DFT results

Compound & Case & Theory & Remark & Result \\
\hline
InGaZnO₄ (amorphous) & O atom (bonded to 2 In and 1 Ga; 3.45 Å from the defect) at an O vacancy holding two H (charge 0; as two H on metals; the missing O was bonded to 2 In and 1 Zn; nearest metals In at 2.0 Å, In at 2.4 Å, Zn at 3.2 Å, Ga at 3.3 Å and Ga at 3.6 Å) & HSE06 on r2SCAN geometries & such values missed their lab check; a learned potential made the glass & nuclear quadrupole coupling constant C_Q of ¹⁷O 6.66 MHz \\
amorphous 3:1:2 indium-gallium-zinc oxide & O atom (bonded to 3 In; 3.27 Å from the defect) at an O vacancy holding two H (charge 0; as two H on metals; the missing O was bonded to 4 In; nearest metals In at 1.9 Å, In at 2.2 Å, In at 2.4 Å, In at 2.4 Å and Ga at 3.4 Å) & r2SCAN meta-GGA & such values missed their lab check; a learned potential made the glass & nuclear quadrupole coupling constant C_Q of ¹⁷O 5.89 MHz; asymmetry ηQ of the quadrupole coupling tensor 0.39 \\
amorphous 5:1:6 indium-gallium-zinc oxide & O atom (of a hydroxyl; neighbours Zn at 2.03 Å (which has 4 O), In at 2.25 Å (6 O), In at 2.33 Å (6 O); H at 0.971 Å; 0.97 Å from the defect) at interstitial H (charge +1; as a hydroxyl; nearest metals Zn at 2.4 Å, Zn at 2.6 Å, In at 2.7 Å, In at 2.9 Å and Zn at 3.0 Å) & r2SCAN meta-GGA & such values missed their lab check; a learned potential made the glass & nuclear quadrupole coupling constant C_Q of ¹⁷O -6.53 MHz; asymmetry ηQ of the quadrupole coupling tensor 0.11 \\
indium zinc oxide (amorphous, 2 In per 1 Zn) & O atom (bonded to 2 In and 2 Zn; 3.67 Å from the defect) at interstitial H (charge -1; as H on metal; nearest metals Zn at 1.6 Å, In at 2.1 Å, In at 3.1 Å, In at 3.6 Å and Zn at 3.6 Å) & LAK on r2SCAN geometries & such values missed their lab check; a learned potential made the glass; usually not the lowest form at this charge & nuclear quadrupole coupling constant C_Q of ¹⁷O 2.50 MHz \\